Computed values

An O atom (neighbours Ga at 1.89 Å (which has 4 O), In at 2.08 Å (3 O), In at 2.17 Å (5 O); 3.21 Å from the defect) at an O vacancy holding one H (charge 0; as H on metal; the missing O was bonded to 2 In, 1 Ga and 1 Zn; nearest metals Ga at 1.8 Å, Zn at 2.0 Å, In at 2.3 Å, In at 3.6 Å and In at 3.7 Å) in amorphous phase of InGaZnO<sub>4</sub> (270 K/ps quench) was studied in LAK on r²SCAN geometries (remark: a learned potential made the glass; this form is never the stable one in HSE06), where its N<sub>s</sub>↑ − N<sub>s</sub>↓ in the atom's PAW sphere equals 0.007 electrons and its p-orbital spin population in the atom's PAW sphere equals 0.065 electrons. A Ga atom (neighbours O at 1.85, 1.89 and 1.93 Å; H at 2.03 Å; nearest metal Zn at 2.95 Å; 1.92 Å from the defect) with the most spin in its sphere at an O vacancy holding one H (charge 0; as H on metal; the missing O was bonded to 3 Ga; nearest metals Ga at 1.9 Å, Ga at 2.0 Å, Ga at 2.4 Å, Zn at 2.9 Å and Zn at 3.4 Å) in a-GaZnO (Ga:Zn = 1:1) was studied in HSE06 on r²SCAN geometries (remark: a learned potential made the glass; it may ionize in a larger cell; this form is never the stable one in HSE06), where its N<sub>s</sub>↑ − N<sub>s</sub>↓ in the atom's PAW sphere equals 0.178 electrons, its p-orbital spin population in the atom's PAW sphere equals 0.100 electrons and its d contribution to the atomic spin moment inside the PAW sphere equals 0.001 electrons. An O atom (neighbours Ga at 1.84 Å (which has 3 O), Ga at 1.86 Å (4 O), Zn at 2.02 Å (4 O); 2.68 Å from the defect) at an O vacancy holding one H (charge 0; as H on metal; the missing O was bonded to 2 Ga and 2 Zn; nearest metals Ga at 1.8 Å, Zn at 1.8 Å, Zn at 2.5 Å, Ga at 2.6 Å and Zn at 3.3 Å) in a-InGaZnO (In:Ga:Zn = 1:1:4) was studied in HSE06 on r²SCAN geometries (remark: a learned potential made the glass; it may ionize in a larger cell; this form is never the stable one in HSE06), where its N<sub>s</sub>↑ − N<sub>s</sub>↓ in the atom's PAW sphere equals 0.007 electrons and its p-orbital spin population in the atom's PAW sphere equals 0.060 electrons. Within HSE06 on r²SCAN geometries, a Ga atom (neighbours O at 1.89, 1.90, 1.92, 2.04 and 2.08 Å; nearest metal Ga at 2.88 Å; 5.21 Å from the defect) at an O vacancy holding one H (charge 0; as H on metal; the missing O was bonded to 1 In and 2 Ga; nearest metals Ga at 1.7 Å, In at 2.2 Å, Ga at 2.8 Å, Ga at 2.8 Å and Ga at 3.3 Å) in a-InGaZnO (In:Ga:Zn = 1:3:2) (remark: a learned potential made the glass; this form is never the stable one in HSE06) is found to have a N<sub>s</sub>↑ − N<sub>s</sub>↓ in the atom's PAW sphere of 0.004 electrons, a p-orbital spin population in the atom's PAW sphere of 0.007 electrons and a d contribution to the atomic spin moment inside the PAW sphere of 0.006 electrons. A Ga atom (neighbours O at 1.87, 1.89 and 1.91 Å; nearest metal Zn at 3.00 Å; 3.12 Å from the defect) with the most spin in its sphere at an O vacancy holding one H (charge 0; as H on metal; the missing O was bonded to 3 Ga; nearest metals Ga at 1.8 Å, Ga at 2.1 Å, Ga at 2.3 Å, Zn at 2.8 Å and Ga at 3.1 Å) in a-InGaZnO (In:Ga:Zn = 1:4:1) was studied in DFT (r2SCAN) (remark: a learned potential made the glass; this form is never the stable one in HSE06), where its N<sub>s</sub>↑ − N<sub>s</sub>↓ in the atom's PAW sphere equals 0.217 electrons, its p-orbital spin population in the atom's PAW sphere equals 0.137 electrons and its d contribution to the atomic spin moment inside the PAW sphere equals -0.004 electrons. An O atom (neighbours Ga at 1.83 Å (which has 4 O), In at 2.10 Å (2 O), In at 2.12 Å (6 O); 3.21 Å from the defect) at an O vacancy holding one H (charge 0; as H on metal; the missing O was bonded to 1 In, 1 Ga and 1 Zn; nearest metals Ga at 1.7 Å, Zn at 1.9 Å, In at 2.5 Å, In at 3.7 Å and In at 3.9 Å) in a-InGaZnO (In:Ga:Zn = 2:1:1) was studied in HSE06 on r²SCAN geometries (remark: a learned potential made the glass; it may ionize in a larger cell; this form is never the stable one in HSE06), where its N<sub>s</sub>↑ − N<sub>s</sub>↓ in the atom's PAW sphere equals 0.006 electrons and its p-orbital spin population in the atom's PAW sphere equals 0.040 electrons. A Ga atom (neighbours O at 1.86, 1.94, 1.98 and 2.03 Å; H at 1.86 Å; nearest metal Zn at 2.88 Å; 1.86 Å from the defect) with the most spin in its sphere at an O vacancy holding two H (charge +1; as H2; the missing O was bonded to 2 Ga and 2 Zn; nearest metals Ga at 2.2 Å, Ga at 2.3 Å, Zn at 2.3 Å, Zn at 2.4 Å and Zn at 3.4 Å) in a-GaZnO (Ga:Zn = 2:1) was studied in LAK on r²SCAN geometries (remark: a learned potential made the glass; this form is never the stable one in HSE06), where its N<sub>s</sub>↑ − N<sub>s</sub>↓ in the atom's PAW sphere equals 0.065 electrons, its p-orbital spin population in the atom's PAW sphere equals 0.057 electrons and its d contribution to the atomic spin moment inside the PAW sphere equals 0.017 electrons. An In atom (neighbours O at 2.09, 2.11, 2.12 and 2.22 Å; nearest metal Zn at 2.99 Å; 1.99 Å from the defect) with the most spin in its sphere at an O vacancy with one H 2.0 Å away (charge 0; as H on metal; the missing O was bonded to 2 In and 2 Zn; the metals nearest to the vacant site are Zn at 1.9 Å, In at 2.0 Å, In at 2.2 Å, Zn at 3.0 Å and Zn at 3.3 Å) in a-InZnO (In:Zn = 1:2) was studied in DFT (r2SCAN) (remark: a learned potential made the glass; it may ionize in a larger cell; this form is never the stable one in HSE06), where its N<sub>s</sub>↑ − N<sub>s</sub>↓ in the atom's PAW sphere equals 0.047 electrons, its p-orbital spin population in the atom's PAW sphere equals 0.055 electrons and its d contribution to the atomic spin moment inside the PAW sphere equals 0.010 electrons. An H atom (neighbours Ga at 1.74 Å (which has 3 O), Zn at 1.81 Å (3 O); nearest O at 2.72 and 2.82 Å) at an O vacancy holding one H (charge 0; as H on metal; the missing O was bonded to 2 Ga and 2 Zn; nearest metals Zn at 2.0 Å, Zn at 2.1 Å, Ga at 2.1 Å, Ga at 2.3 Å and Zn at 3.1 Å) in a-InGaZnO (In:Ga:Zn = 1:3:6) was studied in HSE06 on r²SCAN geometries (remark: a learned potential made the glass; this form is never the stable one in HSE06), where its N<sub>s</sub>↑ − N<sub>s</sub>↓ in the atom's PAW sphere equals 0.012 electrons. Within LAK on r²SCAN geometries, an O atom (neighbours Zn at 1.88 Å (which has 2 O), Zn at 1.89 Å (4 O), Zn at 1.93 Å (4 O); 3.45 Å from the defect) at an O vacancy holding one H (charge 0; as H on metal; the missing O was bonded to 1 Ga and 3 Zn; nearest metals Ga at 2.0 Å, Zn at 2.0 Å, Zn at 2.5 Å, Zn at 2.5 Å and Zn at 2.8 Å) in a-GaZnO (Ga:Zn = 1:2) (remark: a learned potential made the glass; this form is never the stable one in HSE06) is found to have a N<sub>s</sub>↑ − N<sub>s</sub>↓ in the atom's PAW sphere of 0.012 electrons and a p-orbital spin population in the atom's PAW sphere of 0.113 electrons. An O atom (neighbours In at 2.05 Å (which has 3 O), In at 2.10 Å (6 O), In at 2.19 Å (6 O); 3.58 Å from the defect) at an O vacancy with one H 2.7 Å away (charge 0; as H on metal; the missing O was bonded to 2 In and 2 Zn; the metals nearest to the vacant site are In at 2.0 Å, Zn at 2.0 Å, In at 2.2 Å, Zn at 2.7 Å and Ga at 3.6 Å) in a-InGaZnO (In:Ga:Zn = 5:1:6) was studied in DFT (r2SCAN) (remark: a learned potential made the glass; this form is never the stable one in HSE06), where its N<sub>s</sub>↑ − N<sub>s</sub>↓ in the atom's PAW sphere equals 0.004 electrons and its p-orbital spin population in the atom's PAW sphere equals 0.067 electrons. Within DFT (r2SCAN), a Ga atom (neighbours O at 1.83, 1.84 and 1.90 Å; nearest metal Zn at 2.91 Å; 1.83 Å from the defect) with the most spin in its sphere at an O vacancy (charge +1; the missing O was bonded to 1 In and 2 Ga; nearest metals Ga at 1.8 Å, In at 2.0 Å, Ga at 2.2 Å, Zn at 3.0 Å and In at 3.2 Å) in a-InGaZnO (In:Ga:Zn = 2:3:1) (remark: a learned potential made the glass; this form is never the stable one in HSE06) is found to have a N<sub>s</sub>↑ − N<sub>s</sub>↓ in the atom's PAW sphere of 0.067 electrons, a p-orbital spin population in the atom's PAW sphere of 0.095 electrons and a d contribution to the atomic spin moment inside the PAW sphere of 0.012 electrons. An In atom (neighbours O at 2.07, 2.07, 2.11, 2.12 and 2.42 Å; nearest metal Ga at 3.16 Å; 4.35 Å from the defect) at an O vacancy with one H 2.4 Å away (charge 0; as H on metal; the missing O was bonded to 2 In and 1 Ga; the metals nearest to the vacant site are Ga at 1.7 Å, In at 2.0 Å, In at 2.6 Å, In at 3.1 Å and Ga at 3.5 Å) in a-InGaO (In:Ga = 1:2) was studied in DFT (r2SCAN) (remark: a learned potential made the glass; this form is never the stable one in HSE06), where its N<sub>s</sub>↑ − N<sub>s</sub>↓ in the atom's PAW sphere equals 0.003 electrons, its p-orbital spin population in the atom's PAW sphere equals 0.001 electrons and its d contribution to the atomic spin moment inside the PAW sphere equals 0.001 electrons. Within DFT (r2SCAN), a Ga atom (neighbours O at 1.84, 1.88, 1.88 and 1.93 Å; nearest metal Ga at 2.85 Å; 2.32 Å from the defect) at an O vacancy holding one H (charge 0; as H on metal; the missing O was bonded to 1 In and 2 Ga; nearest metals Ga at 1.8 Å, Ga at 2.3 Å, Ga at 3.1 Å, In at 3.4 Å and Ga at 3.5 Å) in a-InGaZnO (In:Ga:Zn = 1:2:1) (remark: a learned potential made the glass; this form is never the stable one in HSE06) is found to have a N<sub>s</sub>↑ − N<sub>s</sub>↓ in the atom's PAW sphere of 0.003 electrons, a p-orbital spin population in the atom's PAW sphere of 0.002 electrons and a d contribution to the atomic spin moment inside the PAW sphere of 0.000 electrons. An H atom (neighbours Ga at 1.59 Å (which has 4 O); nearest O at 2.53 and 2.57 Å) at an O vacancy with one H 2.3 Å away (charge 0; as H on metal; the missing O was bonded to 3 Ga; the metals nearest to the vacant site are Ga at 1.6 Å, Ga at 1.7 Å, Ga at 1.9 Å, Zn at 3.2 Å and Ga at 3.3 Å) in a-GaZnO (Ga:Zn = 5:1) was studied in LAK on r²SCAN geometries (remark: a learned potential made the glass; this form is never the stable one in HSE06), where its N<sub>s</sub>↑ − N<sub>s</sub>↓ in the atom's PAW sphere equals 0.004 electrons. Within LAK on r²SCAN geometries, an O atom (neighbours Ga at 1.86 Å (which has 4 O), Ga at 1.98 Å (5 O), In at 2.17 Å (6 O); 2.86 Å from the defect) at an O vacancy with one H 3.0 Å away (charge 0; as H on metal; the missing O was bonded to 3 Ga; the metals nearest to the vacant site are Ga at 1.6 Å, Ga at 1.8 Å, Ga at 2.2 Å, Ga at 3.5 Å and Ga at 3.5 Å) in amorphous In-Ga oxide (In:Ga = 1:5) (remark: a learned potential made the glass; this form is never the stable one in HSE06) is found to have a N<sub>s</sub>↑ − N<sub>s</sub>↓ in the atom's PAW sphere of 0.008 electrons and a p-orbital spin population in the atom's PAW sphere of 0.098 electrons. An H atom (neighbours Zn at 1.58 Å (which has 2 O), Ga at 1.85 Å (4 O); nearest O at 2.48 and 2.56 Å) at an O vacancy with one H 2.4 Å away (charge 0; as H on metal; the missing O was bonded to 1 Ga and 3 Zn; the metals nearest to the vacant site are Ga at 1.7 Å, Zn at 2.1 Å, Zn at 2.1 Å, Zn at 2.5 Å and Ga at 3.2 Å) in a-GaZnO (Ga:Zn = 1:5) was studied in HSE06 on r²SCAN geometries (remark: a learned potential made the glass; this form is never the stable one in HSE06), where its N<sub>s</sub>↑ − N<sub>s</sub>↓ in the atom's PAW sphere equals 0.010 electrons.